Calculated properties

Formula, Symmetry, System, Theory, Result, experiment
YZnGa, P63/mmc, -, r2SCAN, density 6.17 g/cm³; energy above competing phases 22 meV/atom; states at Fermi level 0.356 per eV per atom, -
trigonal Sn5As2Te8, "P-3m1, No. 164", -, r2SCAN+rVV10, density 6.46 g/cm³; energy above competing phases 31 meV/atom; cohesive energy 3.06 eV/atom; states at Fermi level 0.06 per eV per atom, -
cubic CrF3, "Im-3, No. 204", -, r2SCAN+U, density 3.64 g/cm³; energy above competing phases 11 meV/atom, "CrF3 (rhombohedral, R-3c): density = 3.8 g/cm³"
trigonal RbBe2F5, "P321, No. 150", -, r2SCAN, density 2.87 g/cm³; energy above competing phases -7 meV/atom; cohesive energy 5.02 eV/atom, -
tetragonal NaLaFe4P4, "P4/mmm, No. 123", treated as non-magnetic, r2SCAN+rVV10, density 5.80 g/cm³; cohesive energy 4.56 eV/atom; states at Fermi level 0.45 per eV per atom, -
hexagonal Zr2Fe3Si, "P6_3/mmc, No. 194", -, r2SCAN, density 7.15 g/cm³; energy above competing phases -13 meV/atom; cohesive energy 5.46 eV/atom; states at Fermi level 0.43 per eV per atom, -
tetragonal ordered Cs0.2K0.8, "I4/mmm, No. 139", -, r2SCAN, density 1.06 g/cm³; cohesive energy 0.76 eV/atom, -
hexagonal Y6Pt7As5, "P-62m, No. 189", -, r2SCAN, density 10.33 g/cm³; cohesive energy 5.69 eV/atom; states at Fermi level 0.20 per eV per atom, -